* tetragonal MnFeNi6 (P4/mmm, no. 123): MEAM (force field) cell volume per atom 11.3 Å³/atom